Calculations on diffusion of the interstitial N along the (112)[1-10] symmetric tilt grain boundary in C11b MoSi2 with DFT (r2SCAN) (remark: not checked against measurements) yield a defect formation energy at the boundary minus that of the same defect in bulk MoSi$_{2}$ of -1.55 eV.